Calculated properties

RhGaS (Pmn21), uniaxial strain ε = -2% along [010] by DFT-HSE06 → d_max from S to its first coordination shell 2.495 Å, mean ε_trans 0.729 %
silver(II) sulfate (P-1) by DFT-r2SCAN → d_max from S to its first coordination shell 1.492 Å
germanium(IV) sulfide (Fdd2) by DFT-PBEsol → d_max from S to its first coordination shell 2.236 Å
Au3SF2 (Immm) by r2SCAN+D3(BJ) → d_max from S to its first coordination shell 2.440 Å
RbHS (Cmcm) by DFT-r2SCAN → d_max from S to its first coordination shell 1.347 Å
iron chromium sulfide (C2/m), (001) in-plane biaxial strain of -1.6% by DFT-r2SCAN → d_max from S to its first coordination shell 2.419 Å, out-of-plane strain ε_⊥ for the (001) orientation 0.651 %
indium monosulfide (Pnnm), (001) in-plane biaxial strain of +0.5% by DFT-r2SCAN → d_max from S to its first coordination shell 2.558 Å, out-of-plane strain ε_⊥ for the (001) orientation -0.157 %
MgZn2S2Te (Imm2), uniaxial strain ε = -0.8% along [100] by DFT-r2SCAN → d_max from S to its first coordination shell 2.453 Å, mean ε_trans 0.221 %
CdHgZn2S4 (Cm), -0.75% uniaxial strain along [010] by DFT-r2SCAN → d_max from S to its first coordination shell 2.552 Å, mean ε_trans 0.238 %
Hf2GeS4Se2 (Cm), under uniaxial strain of -1.5% in the [010] direction, other dimensions fixed by r2SCAN+D3(BJ) (remark: doubtful: two programs disagree under rVV10) → d_max from S to its first coordination shell 2.556 Å
Ac4Se3STe2 (Cm), uniaxial strain ε = +0.5% along [010] by DFT-PBEsol → d_max from S to its first coordination shell 3.008 Å, mean ε_trans -0.202 %
Ag2In2SeS3 (C2), (001) in-plane biaxial strain of +1.5% by DFT-HSE06 → d_max from S to its first coordination shell 2.603 Å, out-of-plane strain ε_⊥ for the (001) orientation -1.801 %
SrCa2SSe2 (Immm), -3.6% biaxial strain in the (001) plane by DFT-r2SCAN → d_max from S to its first coordination shell 2.914 Å, out-of-plane strain ε_⊥ for the (001) orientation 2.361 %
In2Ga2SSe3 (Pm), (001) in-plane biaxial strain of -1% by r2SCAN+D3(BJ) → d_max from S to its first coordination shell 2.553 Å, out-of-plane strain ε_⊥ for the (001) orientation 0.638 %
Cd4HgS4Te (Imm2), (001) in-plane biaxial strain of +2% by DFT-HSE06 → d_max from S to its first coordination shell 2.589 Å, out-of-plane strain ε_⊥ for the (001) orientation -2.957 %
Cd2Be2S3Se (Amm2), external pressure of 2.5 GPa by DFT-r2SCAN → d_max from S to its first coordination shell 2.148 Å, relative change in volume ΔV/V_0 -3.208 %